r²SCAN+rVV10 predicts that TaTe2 in P21/m has a density of 8.94 g/cm³, an energy above competing phases of 35 meV/atom, a cohesive energy of 4.84 eV/atom and a states at Fermi level of 0.51 per eV per atom. Experiment gives TaTe2 (phase not stated) a density of 9.4 g/cm³ (monoclinic). DFT-PBE gives KV2O4 in C2/m a density of 3.59 g/cm³, an energy above competing phases of 66 meV/atom, a cohesive energy of 5.67 eV/atom and a states at Fermi level of 0.66 per eV per atom. DFT-r2SCAN predicts that Zn2NCl in Pna21 has a density of 4.43 g/cm³, an energy above competing phases of -109 meV/atom and a cohesive energy of 2.90 eV/atom. DFT-r2SCAN gives SrReO3 in R-3c a density of 8.55 g/cm³ and a cohesive energy of 5.88 eV/atom. DFT-r2SCAN gives Rh3Be4 in I4/mmm a density of 7.99 g/cm³, an energy above competing phases of 54 meV/atom, a cohesive energy of 5.09 eV/atom and a states at Fermi level of 0.39 per eV per atom. r²SCAN+D4 gives pavonite (AgBi3S5) a density of 6.73 g/cm³ and an energy above competing phases of -3 meV/atom. As measured, it has a density of 6.8 g/cm³ (pavonite, synthetic). r²SCAN+rVV10 predicts that NaBeN in P63/mmc has a density of 2.59 g/cm³, an energy above competing phases of 67 meV/atom and a cohesive energy of 3.98 eV/atom. r²SCAN+U predicts that VCO3 in R-3c has a density of 3.76 g/cm³ and an energy above competing phases of 29 meV/atom. r²SCAN+D3 gives Ba2HfSe4 in Cmce a density of 5.91 g/cm³ and an energy above competing phases of 9 meV/atom. DFT-r2SCAN predicts that Fe4N3 in P-43m has a density of 5.81 g/cm³, an energy above competing phases of 203 meV/atom, a cohesive energy of 4.65 eV/atom and a states at Fermi level of 0.83 per eV per atom. DFT-r2SCAN predicts that β-KSiH3 in Pnma has a density of 1.46 g/cm³, an energy above competing phases of 40 meV/atom and a cohesive energy of 2.69 eV/atom. DFT-r2SCAN gives HfCuAl in Cmcm a density of 9.44 g/cm³, a cohesive energy of 5.02 eV/atom and a states at Fermi level of 0.56 per eV per atom. r²SCAN+U+rVV10 predicts that MnSbF8 in C2 has a density of 4.30 g/cm³ and an energy above competing phases of 40 meV/atom. DFT-r2SCAN predicts that Ti5As6 in P-31m has a density of 5.52 g/cm³, a cohesive energy of 4.62 eV/atom and a states at Fermi level of 0.45 per eV per atom. DFT-r2SCAN gives Mg3SiTe in P4/nmm a density of 2.89 g/cm³, an energy above competing phases of 51 meV/atom and a cohesive energy of 2.91 eV/atom. DFT-r2SCAN predicts that Ra2AgReO6 in Fm-3m has a density of 8.97 g/cm³, an energy above competing phases of -16 meV/atom and a cohesive energy of 5.20 eV/atom. r²SCAN+U+rVV10 gives Pb8FeSi6O21 in C2/c a density of 6.22 g/cm³ and an energy above competing phases of 72 meV/atom. DFT-PBE predicts that Rb2WCl6 in Fm-3m has a density of 3.48 g/cm³, an energy above competing phases of -24 meV/atom, a cohesive energy of 3.49 eV/atom and a states at Fermi level of 0.88 per eV per atom. r²SCAN+rVV10 predicts that B2H5Cl in P21/m has a density of 1.12 g/cm³, an energy above competing phases of 1 meV/atom and a cohesive energy of 3.43 eV/atom. DFT-r2SCAN gives Eu2Rh11H6 in P4/mmm a density of 10.12 g/cm³, an energy above competing phases of 119 meV/atom, a cohesive energy of 4.33 eV/atom and a states at Fermi level of 1.02 per eV per atom. DFT-r2SCAN predicts that LiMoO2 in P-1 has a density of 6.10 g/cm³ and a cohesive energy of 5.33 eV/atom. DFT-PBE predicts that Mn2Co3Sb2 in R3m has a density of 8.55 g/cm³, an energy above competing phases of 1 meV/atom, a cohesive energy of 4.12 eV/atom and a states at Fermi level of 0.30 per eV per atom. DFT-r2SCAN predicts that TlLuYF7 in Cmcm has a density of 5.95 g/cm³, an energy above competing phases of 29 meV/atom and a cohesive energy of 5.59 eV/atom. r²SCAN+rVV10 gives Rb2Ac3AsS4 in P63/mmc a density of 5.35 g/cm³, an energy above competing phases of 39 meV/atom and a cohesive energy of 4.92 eV/atom.